Computed values

Q: What does HSE06 on r²SCAN geometries give for an O atom (neighbours Zn at 1.96 Å (which has 4 O), Zn at 2.04 Å (4 O), In at 2.14 Å (5 O), In at 2.31 Å (4 O); 5.13 Å from the defect) at an O vacancy holding one H (charge 0; as H on metal; the missing O was bonded to 2 In and 1 Ga; nearest metals Ga at 1.7 Å, In at 2.3 Å, In at 3.3 Å, Ga at 3.5 Å and Zn at 3.7 Å) in amorphous InGaZnO4 (cooled at 270 K/ps) (remark: not checked against measurements; a learned potential made the glass; this form is never the stable one in HSE06)?
A: The contact hyperfine parameter for O-17 is -85.0 MHz, the smallest-magnitude principal value of the ¹⁷O hyperfine tensor is -72.0 MHz, the intermediate-magnitude ¹⁷O A-tensor principal component is -72.0 MHz and the ¹⁷O HFC tensor principal value of greatest magnitude is -111 MHz.